First-principles data

r2SCAN meta-GGA gives a (001)-oriented CoPd3Cu2 surface (space group P4/mmm) (outermost layer Cu, subsurface Pd and Cu) a vacuum work function of 4.48 eV.
r2SCAN+rVV10 gives a (001)-oriented La6P2Se3S surface (space group C2/m) (outermost layer half a layer of S, subsurface La) a perpendicular relaxation of the outermost sulfur atoms away from the slab's central plane of -0.16 angstrom.
HSE06 hybrid DFT gives Li on Cd's site in HgCd3Se4 (space group P-43m) a (+/-) transition level above the valence band of 0.24 eV and a (+/-) transition level below the conduction band of 0.83 eV.
r2SCAN meta-GGA gives a (111)-oriented LuNiO3 surface (space group P21/c) (outermost layer 3 O, subsurface O, from the bulk band edges) an E_vac − E_CBM of 5.73 eV.
r2SCAN with HSE06 band edges gives oxygen at the nitrogen position (O_N) in Sr2VN3 (space group C2/c) (Wyckoff position 8f (0.22, 0.34, 0.37), at the chemical potential limit most favorable to the defect) (remark: further charges may be stable) a formation energy with the Fermi level at midgap of -0.34 eV.
r2SCAN meta-GGA gives a (-212)-oriented Ge7Si25 surface (space group P1) (outermost layer Ge2Si14, subsurface Ge5Si11, from the bulk band edges) an E_vac − E_CBM of 4.30 eV.
r2SCAN meta-GGA gives a (10-11)-oriented K2Pb(OH)6 surface (space group R-3) (outermost layer H, subsurface O, from the bulk band edges) a valence band maximum below the vacuum level of 6.14 eV.
r2SCAN with HSE06 band edges predicts that gallium on the germanium site (Ga_Ge) in BaGa2Ge2O8 (space group P21/c) (atomic position 4e: 0.06, 0.08, 0.74) (remark: further charges may be stable) has a (0/-) acceptor level above the valence band of 2.12 eV and a (0/-) acceptor level below the conduction band of 3.20 eV.
r2SCAN with HSE06 band edges predicts that S on O's site in Ba3(PO4)2 (space group R-3m) (site 6c at 0 0 0.33) has a (2+/0) transition level above the valence band of 1.40 eV, a (2+/0) transition level below the conduction band of 5.60 eV, a (0/2-) transition level above the valence band of 6.13 eV and a (0/2-) transition level below the conduction band of 0.87 eV.
r2SCAN with HSE06 band edges gives magnesium at the scandium position (Mg_Sc) in Y5ScN6 (space group C2/m) (in the growth regime where the defect forms most readily) a defect formation energy at the valence band maximum (q = 0) of 1.48 eV and a defect formation energy at the valence band maximum (q = -1) of 1.48 eV.
HSE06 hybrid DFT predicts that a germanium-site vacancy (V_Ge) in cubic CsGeBr3 (space group Pm-3m) (remark: By its imaginary polar vibration the perfect crystal would distort at 0 K, and these numbers are for the undistorted form) has a (0/-) acceptor level above the valence band of 0.00 eV, a (0/-) acceptor level below the conduction band of 0.88 eV, a (-/2-) double acceptor level above the valence band of 0.00 eV and a (-/2-) double acceptor level below the conduction band of 0.88 eV.
r2SCAN meta-GGA gives a (010)-oriented Zr5Sb3 surface (space group Pnma) (outermost layer Sb, subsurface Zr) a perpendicular relaxation of the outermost antimony atoms away from the slab's central plane of -0.13 angstrom.
r2SCAN meta-GGA predicts that a (101)-oriented Be2SnSiAs4 surface (space group I-4) (outermost layer As, subsurface Be and As, from the bulk band edges) has a valence band maximum below the vacuum level of 5.13 eV.
r2SCAN meta-GGA gives a random alloy of CaZn3.7Ni1.3 (space group P6/mmm) an atomic volume of 15.9 Å3/atom.
r2SCAN meta-GGA gives a (110)-oriented Mg surface (space group I4/mmm) (outermost layer Mg, subsurface Mg) a scalar surface stress ½ Tr f (positive if tensile) of 1.0 N/m.
r2SCAN meta-GGA predicts that a random solid solution of Sr4Hf2.714Ti0.286O10 (space group I4/mmm) has a mean nearest-neighbor Hf–O bond distance of 2.07 angstrom and a mean nearest-neighbor Ti–O bond distance of 1.98 angstrom.